Computed values

When CsCl-type ZrRh is calculated with PET-OMat-S (machine-learned potential) (remark: without LO-TO splitting), the highest-frequency Γ mode without LO–TO splitting is 158 cm⁻¹.